crystal & space group & case & theory & remark & total spin-up minus spin-down population of the Hf atoms [electrons] & total spin-up minus spin-down population of the O atoms [electrons] & total spin-up minus spin-down population of the W atoms [electrons] \\
\hline
HfO2 & Pca21 & W on Hf's site, charge +1, spin 1/2, about C1 symmetry & r²SCAN on HSE06 geometries & the electron may be partly the host's own & 0.04 & 0.22 & 0.74 \\